With PBEsol on HSE06 geometries, we obtain for the manganese interstitial in silicon (charge +1, spin 2, about C3v symmetry, nucleus: Si with 4 Si at 2.35 to 2.43 Å and 1 Mn at 2.78 Å, 2.78 Å from the atom with the most spin, mean of 3 alike) (remark: the isotropic part lacks core polarization) an isotropic HFCC of ²⁹Si of -2.25 MHz and an axial component b of the ²⁹Si hyperfine tensor (A∥ = a + 2b) of 0.16 MHz.
Calculations on a carbon vacancy complexed with a phosphorus-on-carbon substitution in 4H-silicon carbide (4H polytype, charge +2, spin 1/2, on the quasi-cubic site of C and the quasi-cubic site of C, about C1 symmetry, nucleus: Si with 3 C at 1.87 to 1.91 Å and 1 Si at 2.63 Å, 3.31 Å from the atom with the most spin) with PBEsol on HSE06 geometries (remark: the isotropic part lacks core polarization) yield an isotropic HFCC of ²⁹Si of -33.5 MHz and an axial component b of the ²⁹Si hyperfine tensor (A∥ = a + 2b) of -7.78 MHz.